Computed values

We ran MACE-MPA-0 (machine-learned potential) on Zn2Cd2S3Se [No. 156] (+0.5% uniaxial deformation along [0001]) and found that its E(ε) − E(0) is 0.159 meV per atom and its uniaxial stress (tension positive) is 0.420 GPa. We ran PET-OMAD-S (machine-learned potential) on MgCo6Ge6 [P6/mmm] (+1.2% uniaxial strain along [11-20]) and found that its E(ε) − E(0) is 1.283 meV per atom and its uniaxial stress (tension positive) is 2.685 GPa. When SnSSe [No. 160] (+0.8% uniaxial deformation along [1-100]) is calculated with DFT-PBE, the E(ε) − E(0) is 0.295 meV per atom and the uniaxial stress (tension positive) is 0.440 GPa. We ran MACE-MPA-0 (machine-learned potential) on Ga2NiLa [No. 65] (+1.5% equibiaxial strain in (001)) and found that its E(ε) − E(0) is 4.473 meV per atom and its average in-plane stress (tensile positive) is 2.305 GPa. We ran EAM (force field) on WTa [No. 65] ((100) plane strained biaxially by -3.6%, remaining dimensions unchanged) and found that its E(ε) − E(0) is 82.39 meV per atom and its average in-plane stress (tensile positive) is -23.46 GPa. We ran GFN1-xTB (tight binding) on h-boron nitride ([11-20]–[1-100] shear strain: +2.25%) and found that its E(ε) − E(0) is 4.374 meV per atom and its τ is 6.789 GPa. When silicon dioxide [No. 15] (-2.25% uniaxial deformation along [100], cell otherwise fixed) is calculated with Tersoff (force field), the E(ε) − E(0) is 3.270 meV per atom and the uniaxial stress (tension positive) is -2.947 GPa. When ordered AgCl0.5Br0.5 [No. 166] (+3% equibiaxial strain in (0001)) is calculated with DFT-PBE, the E(ε) − E(0) is 4.315 meV per atom and the average in-plane stress (tensile positive) is 1.021 GPa. When SnMnCu2 [No. 63] ((100) plane strained biaxially by -2.25%, remaining dimensions unchanged) is calculated with PET-OMat-S (machine-learned potential), the E(ε) − E(0) is 11.46 meV per atom and the average in-plane stress (tensile positive) is -5.756 GPa. We ran MACE-MPA-0 (machine-learned potential) on LaYRu4Sb4 [C2/m] (+1.5% uniaxial strain along [001]) and found that its E(ε) − E(0) is 1.423 meV per atom and its uniaxial stress (tension positive) is 1.438 GPa. When ordered Mg0.5Zn0.5Te [No. 156] (+1% equibiaxial strain in (0001)) is calculated with DFT-PBE, the E(ε) − E(0) is 1.352 meV per atom and the average in-plane stress (tensile positive) is 0.700 GPa. When Ti2GaTlS6 [No. 25] (+1.6% equibiaxial strain in (001)) is calculated with DFT (LDA), the E(ε) − E(0) is 3.643 meV per atom and the average in-plane stress (tensile positive) is 1.726 GPa. We ran DFT-r2SCAN on CrMoCN [P3m1] (+2% biaxial strain in the (0001) plane) (remark: doubtful: it includes the strain energy of another functional's geometry) and found that its E(ε) − E(0) is -6.754 meV per atom. We ran DFT-PBEsol on GeO2 [C2221] (-2% biaxial strain in the (001) plane) and found that its E(ε) − E(0) is 3.141 meV per atom and its average in-plane stress (tensile positive) is -1.308 GPa. When CuAu-type copper indium disulfide (-2% uniaxial deformation along [100]) is calculated with PET-OMAD-S (machine-learned potential), the E(ε) − E(0) is 1.924 meV per atom and the uniaxial stress (tension positive) is -1.458 GPa. When tantalum(V) oxide [No. 65] (+1.5% uniaxial deformation along [100]) is calculated with PET-OMAD-S (machine-learned potential), the E(ε) − E(0) is 2.245 meV per atom and the uniaxial stress (tension positive) is 3.508 GPa. When ZrCeBa2O6 [No. 123] (+2.4% uniaxial deformation along [110], cell otherwise fixed) is calculated with SevenNet-0 (machine-learned potential), the E(ε) − E(0) is 6.462 meV per atom and the uniaxial stress (tension positive) is 5.042 GPa. We ran MACE-MPA-0 (machine-learned potential) on rutile titania [No. 136] (+2% uniaxial deformation along [001], cell otherwise fixed) and found that its E(ε) − E(0) is 5.684 meV per atom and its uniaxial stress (tension positive) is 8.424 GPa. We ran PET-OMat-S (machine-learned potential) on ZrTi3Si8 [C222] (+1% uniaxial strain along [100]) and found that its E(ε) − E(0) is 1.039 meV per atom and its uniaxial stress (tension positive) is 2.213 GPa. When Sn2GeSi [P3m1] (+1.5% biaxial strain in the (0001) plane) is calculated with DFT (LDA), the E(ε) − E(0) is 5.364 meV per atom and the average in-plane stress (tensile positive) is 2.064 GPa. When NiPtSi [No. 216] (-3% equibiaxial strain in (110)) is calculated with DFT-PBEsol (remark: doubtful), the E(ε) − E(0) is 22.42 meV per atom. We ran EAM (force field) on Cu2AgCo5 [No. 6] (+0.8% equibiaxial strain in (100)) and found that its E(ε) − E(0) is 0.977 meV per atom and its average in-plane stress (tensile positive) is 1.602 GPa. When Sc2InN3 [Immm] (+4.5% shear strain between [100] and [010]) is calculated with DFT-PBEsol, the E(ε) − E(0) is 11.00 meV per atom and the τ is 6.697 GPa. When Zn2GeSiN4 [Pc] (-1.2% uniaxial strain along [001]) is calculated with PET-MAD-S 1.6 (machine-learned potential), the E(ε) − E(0) is 1.485 meV per atom and the uniaxial stress (tension positive) is -3.590 GPa.